Computed values

| crystal | space group | system | theory | calculated E$_g$ [eV] |
|---|---|---|---|---|
| RbK2H2F | I4/mmm | - | DD-RSH-CAM | 7.0 |
| TiIrAl | P$\bar{6}$2m, No. 189 | - | DFT-LDA | 0.0 |
| Cu$_2$Sc$_2$STe$_3$ | C2, No. 5 | (100) biaxial strain, ε$_∥$ = +1.5%, ε$_⊥$ = 0 | DFT-LDA | 0.0 |
| ZrTiNbGa | Cmm2, No. 35 | - | HSE06 hybrid DFT | 0.0 |